DFT results

compound & space group & system & method & remark & result \\
\hline
amorphous indium gallium zinc oxide with an atomic ratio of In:Ga:Zn = 1:1:2 & - & Zn atom (bonded to 4 O; 3.62 Å from the defect) at interstitial H (charge +1; as a hydroxyl; nearest metals Zn at 2.3 Å, Zn at 2.4 Å, Ga at 2.8 Å, Zn at 3.1 Å and Ga at 3.2 Å) & r2SCAN & not checked against measurements; a learned potential made the glass; without the cell's charged background, about 0.2 eV higher per unit of positive charge; with the core hole its sign may differ & initial-state Zn 1s binding-energy shift (relative to its element's mean in the defect-free film) -0.09 eV; initial-state Zn 1s binding-energy shift (relative to the same atom without the defect) 0.08 eV \\
α-aluminum fluoride & #167 & Pb$_{\mathrm{Al}}$ defect & HSE06 & this method missed its lab check & highest stable charge 1 e; lowest stable charge -1 e \\
transition state of the gas-phase ligand exchange Ru(acac)2(CO)2 + Al(CH3)3 → Ru(acac)(CH3)(CO)2 + Al(acac)(CH3)2 & - & singlet path; acac: acetylacetonate & ωB97X-V & - & Al-O distance (forming bond) 1.84 Å; Al-O Mayer bond order (forming bond) 0.59 \\
clean Mo(110) surface & - & band of the C-H stretch of CH3 bonded to N (the higher in wavenumber of 2 such; 2 modes per cell) at the reacting site after the step SiMe3(NMe2) → SiMe3* + NMe2*, cell area 1.1 nm² & rev-vdW-DF2 & the product may have lower forms & mean length of the stretching bonds 1.110 Å \\
reaction Hf(MeCp)* → Hf* + (MeCp)* on Hf/N-terminated HfN(100) & - & - & r2SCAN+rVV10//rev-vdW-DF2 & the same calculation in rev-vdW-DF2 missed its lab check; DFT didn't follow the whole path & activation barrier from the adsorbed reactant 1.30 eV \\
amorphous indium gallium zinc oxide with an atomic ratio of In:Ga:Zn = 1:1:4 & - & O atom (bonded to 2 In and 2 Zn; 3.14 Å from the defect) at an O vacancy (charge 0; the missing O was bonded to 1 In and 3 Zn; nearest metals Zn at 1.5 Å, Zn at 1.6 Å, Zn at 1.6 Å, In at 2.4 Å and Zn at 3.6 Å) & r2SCAN & not checked against measurements; a learned potential made the glass; with the core hole its sign may differ & initial-state O 1s binding-energy shift (relative to its element's mean in the defect-free film) -0.12 eV; initial-state O 1s binding-energy shift (relative to the same atom without the defect) 0.03 eV \\
the reaction CH3OH* → CH3O* + H* on Ru(10-15) precovered with 1.2 dmbd per nm² & - & 1.69 nm² cell, dmbd: 2,3-dimethylbutadiene & RPBE//rev-vdW-DF2 & - & activation barrier from the adsorbed reactant 0.62 eV; reverse activation barrier from the separately adsorbed products 1.51 eV \\
reaction Ir(C2H4)2(acac)* → Ir(C2H4)(acac)* + C2H4* on Ir(211) precovered with 7.7 O per nm² & - & 1.82 nm² cell, acac: acetylacetonate & RPBE//rev-vdW-DF2 & DFT didn't follow the whole path & energy of the transition state relative to the gas-phase reactant 1.25 eV \\
a-Zr$_2$Al$_2$O$_7$ & - & one Ar atom, at one cell's bottleneck, in a ring of 4 Al, 1 Zr and 5 O atoms, centred 1.76 Å from the nearest atom of the undisturbed glass, closest contact Ar to O 2.34 Å & PBE0-D3(BJ) on r2SCAN+rVV10 geometries & not checked against measurements; a learned potential made the glass; bonds of the glass change; a lower path may be missing & barrier to permeation (highest point of the easiest path through the glass, relative to the free gas) 5.40 eV; barrier to diffusion (highest point of the easiest path through the glass, relative to the lowest site) 4.14 eV \\
cubic cobalt & #225 & pure shear stress on the (111) plane in the [11$\bar{2}$] direction & PBEsol & past the first instability in PBEsol & lowest phonon frequency (over a small supercell's wavevectors without the translations, negative if imaginary, at 10.5% shear strain) -1.71 THz; lowest phonon frequency (over a small supercell's wavevectors without the translations, negative if imaginary, at 12.2% shear strain) -2.54 THz \\
hydrogen interstitial (H_i) in a-In-Ga-Zn-O with In:Ga:Zn = 5:1:6 & - & E$_F$ = E$_{CBM}$, μ = ½E(H$_2$) & HSE06 (relaxed in HSE06) & a learned potential made the glass; the activation energy is too high, to judge by measurements & standard deviation over samples of the lowest formation energy plus long-range migration barrier (charge +1) 0.09 eV \\
theta-alumina & - & nearest-neighbor Va$_{\mathrm{O}}$–Ga$_{\mathrm{Al}}$ pair, charge -1, spin 1/2, on the Al site with 4 O at a mean 1.77 Å and the O site with 3 Al at a mean 1.79 Å, about C1 symmetry, nucleus: O with 4 Al at 1.79 to 2.03 Å, 2.03 Å from the atom with the most spin & PBEsol on HSE06 geometries & - & isotropic ¹⁷O hyperfine coupling a -70.5 MHz; axial ¹⁷O hyperfine coupling b (A∥ = a + 2b) -4.86 MHz; quadrupole coupling eQVzz/h of ¹⁷O -1.14 MHz; net spin on the atom (in its Voronoi cell) 0.051 electrons \\
hexagonal palladium silicide & #189 & La$_{\mathrm{Pd}}$ defect, lowest of the nonequivalent sites, elemental-reference or zero-vacancy-energy bounds for the rich limits, equilibrium with other compounds disregarded & optB86b-vdW on r2SCAN geometries & not checked against measurements & solution energy (Pd-rich, La from bulk La) 0.30 eV; solution energy (Si-rich, La from bulk La) -0.71 eV \\
diamond-cubic germanium & #227 & nearest-neighbor H$_{\mathrm{i}}$–Si$_{\mathrm{Ge}}$ pair, M$_{tot}$ = 0 μ_B at q = +1, M$_{tot}$ = 1 μ_B at q = 0 & HSE06 & one charge is never the lowest (negative U); from an extrapolated curve; such barriers missed their lab check, and real ones can be far lower & classical capture barrier from the configuration-coordinate curves (electron capture at charge +1) 0.08 eV; Marcus capture barrier (electron capture at charge +1) 0.04 eV; Marcus capture barrier (hole capture at charge 0) 2.20 eV \\
Si(001)/SiO$_2$ interface & - & Si dangling bond (backed by three Si, a centre of the Pb family) near the interface, 0.9 Å into the Si from interface 1, total charge 0, reaction: Si-H + H2O → Si-OH + H2 & r2SCAN + harmonic transition-state theory & one path at one site in one model; the reactants have a lower arrangement; only H's modes are counted; no tunnelling; not checked against measurements & kinetic isotope effect on the forward rate, hydrogen over deuterium (at 125 °C) 4.1; kinetic isotope effect on the forward rate, hydrogen over deuterium (at 400 °C) 2.5 \\
a shorted capacitor of tetragonal (P42/nmc) Hf0.5Zr0.5O2 (100) between Ta-ended TaN(111) electrodes & - & 8 cation planes thick, ordered alloy, clamped to the polar phase's lattice, pseudocubic indices, fourfold axis in the plane along the polar phase's long axis, rock-salt TaN strained to fit the film, abrupt single-domain model, at the wider of its two interfaces & r2SCAN+rVV10 & not checked against measurements; some inner layers became distorted; an electrode reconstructed & areal density of contacts from the film's O to the electrode's Ta 22.7 per nm²; shortest length of contacts from the film's O to the electrode's Ta 2.10 Å; mean length of contacts from the film's O to the electrode's Ta 2.20 Å; areal density of contacts from the film's Zr to the electrode's Ta 16.4 per nm²; shortest length of contacts from the film's Zr to the electrode's Ta 2.77 Å; mean length of contacts from the film's Zr to the electrode's Ta 3.52 Å \\
amorphous InZnO_x (In/Zn = 2/1) & - & In atom (neighbours O at 2.08, 2.12, 2.15 and 2.15 Å; H at 1.85 Å; nearest metal Zn at 3.13 Å; 1.85 Å from the defect) at an O vacancy holding two H (charge 0; as two H on metals; the missing O was bonded to 2 In and 2 Zn; nearest metals Zn at 2.1 Å, In at 2.3 Å, In at 2.5 Å, In at 3.0 Å and Zn at 3.3 Å) & HSE06 on r2SCAN geometries & such values missed their lab check, which had only other elements; a learned potential made the glass; includes a lasting rearrangement of the glass & quadrupole coupling C_Q of ¹¹⁵In 251 MHz; field-gradient asymmetry η 0.31 \\
aqueous acid hydrolysis with H$_3$O⁺ of the Al–O bond of Al(OH)$_2$(H$_2$O)–OSi(OH)$_3$ (cluster model of Al silicate) & - & extra explicit H2O: 3, etchant: 1 mol/L, reaction type: hydrolysis & r2SCAN-D4/SMD//B3LYP-D4 & this method missed its lab check; the change with temperature is unreliable; the metal has fewer neighbors than in many solids, so may react far more easily than its film; the metal may hold too few waters; ωB97M-V's barriers on metals are below measured ones; forms with a further bridge, which can be much lower, were left out & log10 of the Eyring rate per bond in s⁻¹ (80 °C, 1 mol/L of etchant) 6.5 \\
second intermediate of the Si(OSiH$_3$)F$_2$–OSiH$_3$ cluster (modelling SiO$_2$) during hydrolytic cleavage of its Si–O bond in water & - & 1 further explicit water, in pure water, associative path; at this point: adduct & B3LYP-D4/C-PCM & - & Si-O distance (bond to the leaving group) 1.949 Å \\
exchange reaction WH$_3$(O)F(g) + SiH$_4$(g) → WH$_4$(O)(g) + SiH$_3$F(g) & - & - & ωB97M-V//ωB97X-D3(BJ) & not checked against measurements & reaction enthalpy at 298 K 72.9 kJ/mol; Gibbs energy of reaction at 100 °C and 1 bar 66.3 kJ/mol; Gibbs energy of reaction at 200 °C and 1 bar 64.6 kJ/mol; Gibbs energy of reaction at 300 °C and 1 bar 62.9 kJ/mol; Gibbs energy of reaction at 400 °C and 1 bar 61.2 kJ/mol \\
one silicon atom adsorbed on a 1T-phase PtS$_2$ monolayer & - & - & HSE06+D3(BJ)//r2SCAN+rVV10 & not checked against measurements & adsorption energy from the free atom (negative if bound) -2.188 eV \\
ordered Hf$_{0.5}$Zr$_{0.5}$O$_2$ & #7 & nearest-neighbor H$_{\mathrm{i}}$–Al$_{\mathrm{Hf}}$ pair, polar orthorhombic phase, Hf and Zr in alternate (001) planes, charge +1, spin 1/2, about C1 symmetry, nucleus: Hf with 7 O at 2.08 to 2.22 Å, 2.13 Å from the atom with the most spin & HSE06 & a lower, rearranged state exists; the isotropic part lacks core polarization & isotropic ¹⁷⁷Hf hyperfine coupling a -23.2 MHz; axial ¹⁷⁷Hf hyperfine coupling b (A∥ = a + 2b) -0.77 MHz \\
rutile SnO2 & P42/mnm & C on O's site, net spin 1 μB at charge +5 and 0 μB at charge +4, in a metastable form at charge +4 & r2SCAN & it has rearranged away from the named sites; one charge is never the lowest (negative U); the same atoms are lower as another defect; an unsure charge correction; this method missed its lab check & transition level above valence band (+5/+4) 0.36 eV; transition level below conduction band (+5/+4) 1.41 eV \\
one adsorbed Cl atom on the bare (110) surface of RuAl & - & - & rev-vdW-DF2 & the same calculation in r2SCAN+rVV10 missed its lab check on barriers & hopping diffusion barrier in the easiest direction 0.216 eV \\
Al(C2H5)3 adsorbed on Al/Ir-terminated IrAl(110) precovered with 6.8 Cl per nm² & - & 1.02 nm² cell & RPBE//rev-vdW-DF2 & the same calculation in rev-vdW-DF2 missed its lab check on clean surfaces; an adsorbed state may be short-lived; it may split as it lands; a bond is so stretched that an adsorbate may be little more than its pieces; it binds differently on the clean surface & change in adsorption energy from the clean surface (positive if weaker) 0.88 eV \\
alpha-quartz SiO2 & P3221 & Al on Si's site next to N on O's site, in its lowest form at each charge & DD-r2SCAN & the pair may not be bound; the supercell may bias an open shell's anisotropy; not checked against measurements & lowest principal value of the elastic dipole (positive if it expands the crystal) (charge -1, Fermi level at the valence band top) 1.0 eV; middle principal value of the elastic dipole (positive if it expands the crystal) (charge -1, Fermi level at the valence band top) 1.7 eV; highest principal value of the elastic dipole (positive if it expands the crystal) (charge -1, Fermi level at the valence band top) 5.6 eV \\
dangling bond on a Ga atom bonded to three N, with Br added, near the interface of Si$_3$N$_4$ on the polar orientations of GaN & - & depth 0.6 Å in the GaN, Ga-polar (0001) face against Si$_3$N$_4$, interface 1 & r2SCAN & one site in one model; the site was built around H, so may be tight; a lower structure may be missing; the passivant also bonds to other atoms; not checked against measurements & passivation reaction energy (negative if exothermic) exchanging atoms with Br2 molecules (Fermi level at mid-gap of GaN) -0.23 eV; passivation reaction energy (negative if exothermic) from HBr, releasing 1/2 H2 (Fermi level at mid-gap of GaN) 0.31 eV \\
aqueous cleavage of the Si-H bond of Si(OSiH3)(SiH3)2-H (a cluster model of silicon's native oxide) by HF with H3O⁺ & - & explicit solvation by 3 extra waters, 1 molar etchant in preassociated form, associative channel & ωB97M-V/SMD//B3LYP-D4 & this method missed its lab check & electronic energy of the reactant complex relative to the separated reactants -30.2 kJ/mol; electronic energy of the first transition state relative to the separated reactants (Si-F forms and 2 H transfers) -1.4 kJ/mol; electronic energy of the first intermediate relative to the separated reactants (adduct) -22.7 kJ/mol; electronic energy of the second transition state relative to the separated reactants (H transfer) -1.1 kJ/mol; electronic energy of the second intermediate relative to the separated reactants (adduct) -7.8 kJ/mol; electronic energy of the third transition state relative to the separated reactants (Si-H breaks and H transfer) 17.7 kJ/mol \\
hydroxylated m-ZrO$_2$($\bar{1}$11) surface with 4.5 nm⁻² of bridging OH & - & reaction O-H* + MgCp2 → O-Mg(C5H5)* + CpH (first ligand exchange), 1.33 nm² supercell & r2SCAN+rVV10 & - & highest occupied level of the slab (before the step, relative to vacuum) -6.53 eV; lowest unoccupied level of the slab (before the step, relative to vacuum) -2.10 eV; change in the cell's outward dipole (at the transition state, from the surface before the step) -0.23 e Å; Hirshfeld charge of the reacting H atom (at the transition state) 0.05 e \\
Al8SbAs7 & F-43m & Bi on Al's site, an ordered alloy, on the 16e site with 4 As neighbours at a mean 2.48 Å & DD-RSH-CAM & - & zero phonon line (electron capture at charge +1) 0.97 eV; relaxation energy (electron capture at charge +1) 0.15 eV; mean phonon energy (electron capture at charge +1) 32 meV; lower bound on the Huang Rhys factor (electron capture at charge +1) 4.7; classical barrier to nonradiative capture (electron capture at charge +1) 1.10 eV; emission peak if radiative (electron capture at charge +1) 0.82 eV \\
MoO$_2$Cl$_2$ adsorbed on unpassivated 4H-SiC(11$\bar{2}$0) & - & undissociated, 0.93 molecules/nm² & HSE06-D3//r2SCAN+rVV10 & the same calculation in r2SCAN+rVV10 missed its lab check; partly dissociated, with a bond stretched by over 18% & adsorption energy (negative if bound) -5.54 eV \\
gas-phase abstraction Ru(cymene)(tmm) + CH$_3$ → Ru(cyclo[C(CH(CH$_2$)(CH$_3$))CHCHC(CH$_3$)CHCH])(tmm) + CH$_4$ & - & cymene: p-cymene, tmm: trimethylenemethane & transition-state theory with Eckart tunneling on PBE0-D3(BJ)//ωB97X-D3(BJ) & not checked against measurements & log10 of the rate constant in cm³ molecule⁻¹ s⁻¹ (100 °C, high-pressure limit) -18.0; log10 of the rate constant in cm³ molecule⁻¹ s⁻¹ (200 °C, high-pressure limit) -17.2; log10 of the rate constant in cm³ molecule⁻¹ s⁻¹ (300 °C, high-pressure limit) -16.6; log10 of the rate constant in cm³ molecule⁻¹ s⁻¹ (400 °C, high-pressure limit) -16.1 \\